First-principles data

Calculations on polar orthorhombic (Pca21) ZrO2 with Pr on 6.25% of the cation sites and compensating vacancies on 1.56% of the O sites (stress-free, one quasi-random Zr30Pr2O63 cell) with LDA (remark: not checked against measurements) yield a Hill average of the bulk modulus, KH of 211 GPa and a shear modulus (Voigt–Reuss–Hill average) of 98 GPa.

Calculations on rock-salt-structured MgO with Mg-site Be substitution (4 in 16 f.u.) (one quasi-random cell, (111) film clamped to the lattice of NbN, space group P1, pseudocubic axes a ≤ b ≤ c) with r2SCAN+rVV10 (remark: not checked against measurements; the rock-salt cell is probably only metastable; the rock-salt cell is far from its ideal form; for one orientation of the dopants) yield a cell parameter a of 4.236 Å, a unit-cell dimension b of 4.252 Å, a lattice constant c of 4.513 Å, a formula unit volume Vfu of 20.19 Å³ and a largest cell-angle deviation Δθ_max from 90° of 6.2 °.

Calculations on F trapped at a vacancy of N in TaN in P-62m (F next to 5 Ta, including the vacancy's formation, F taken from HF with release of H2, removed N referred to the pure element) with PBEsol on rescaled r2SCAN geometries (remark: not checked against measurements) yield a solution energy E_sol excluding zero-point energy of 5.38 eV and a ΔE_sol (with r2SCAN ZPE correction) of 5.32 eV.

Calculations on the etch step *Hf + *OH + HI(g) → *Hf-I + H2O(g) (HI turning OH into H2O) on aminated monoclinic HfO2(001) with 3.8 nm⁻² of bridging NH2 and 3.8 nm⁻² of bridging OH (1.06 nm² supercell) with r2SCAN+rVV10 (remark: the surface is metastable, as it has a lower form) yield a ZPE correction to the activation energy from the adsorbed state of -0.03 eV, a ΔZPE‡ (separated reactants → TS) of 0.00 eV and a ΔZPE of adsorption before reaction of 0.03 eV.

With RPBE, we obtain for Mn on Fe's site at the 1/2⟨111⟩ edge dislocation in Fe in Im-3m (Burgers vector 1/2⟨111⟩, line along ⟨112⟩, glide plane (110), one defect per 7.0 Å of line) (remark: functionals differ widely in iron) a Hirshfeld magnetic moment of Mn at the dislocation core of 3.31 μ_B.

With detailed balance with unit sticking on r2SCAN+rVV10//rev-vdW-DF2, we obtain for adsorbed CH3 on Al/Co-terminated CoAl(110) (remark: the same calculation in rev-vdW-DF2 missed its lab check on binding energies; the slab's lower magnetic state isn't used) a desorption rate constant at 200 °C, log10(k/s⁻¹) of -7.3, a desorption rate constant at 300 °C, log10(k/s⁻¹) of -3.2 and a desorption rate constant at 400 °C, log10(k/s⁻¹) of -0.3.

Calculations on H(i) diffusion in GaSb (path: the lowest for long-range travel, charge +1) with PBEsol (remark: not checked against measurements) yield a migration barrier of 0.44 eV.

With r2SCAN+rVV10//rev-vdW-DF2, we obtain for the reaction Si(CH3)2(N(C(CH3)(NCH3))(CH3))* → Si(CH3)(N(C(CH3)(NCH3))(CH3))* + CH3* on Ru(0001) (remark: the same calculation in rev-vdW-DF2 missed its lab check) an Ea from the adsorbed reactant of 0.41 eV.

Calculations on the surface reaction cyclo[CH(SiCl)CHCHCHCH](ads) → cyclo[CH(Si)CHCHCHCH](ads) + Cl(ads) on CoSi2(110) with mixed Co/Si termination with rev-vdW-DF2 (remark: not checked against measurements) yield an energy of reaction with all species adsorbed separately of 0.17 eV.

With LAK ΔSCF on r2SCAN geometries, we obtain for an In atom (neighbours O at 2.07, 2.12, 2.16, 2.22, 2.42 and 2.48 Å; nearest metal Ga at 3.01 Å; 2.65 Å from the defect) at an O vacancy (charge +2; the missing O was bonded to 2 In and 1 Ga; nearest metals Ga at 2.5 Å, In at 2.5 Å, In at 2.6 Å, Ga at 2.7 Å and In at 3.4 Å) in amorphous In-Ga oxide (In:Ga = 1:1) (remark: not checked against measurements; a learned potential made the glass; without the cell's charged background, about 0.2 eV higher per unit of positive charge) an In 3d binding energy relative to the average for indium in the defect-free film of 0.46 eV.

With r2SCAN, we obtain for Cd on Si's site in beta-Si3N4 in P63/m (net spin 1 μB at charge -1 and 0 μB at charge -2) (remark: such energies were too low in their lab check) an Eem for electron capture at q = -1 (vertical, if radiative) of 3.31 eV and an E_abs for hole photoemission to the valence band from q = -1 (vertical) of 1.67 eV.

With r2SCAN, we obtain for an O atom (bonded to 1 In, 1 Ga and 2 Zn; to 1 Ga and 2 Zn without the defect; 3.69 Å from the defect) at an O vacancy holding one H (charge -1; as H on metal; the missing O was bonded to 2 Ga and 1 Zn; nearest metals Zn at 1.9 Å, Ga at 2.0 Å, Ga at 2.7 Å, Ga at 3.2 Å and In at 3.4 Å) in amorphous In-Ga-Zn oxide (In:Ga:Zn = 1:3:2) (remark: such values missed their lab check; a learned potential made the glass; metals trap two of the electrons, and in HSE06 such forms are almost never as stable as charge +1) a ¹⁷O quadrupolar coupling constant C_Q of 2.04 MHz and an asymmetry parameter of the nuclear quadrupole interaction of 0.54.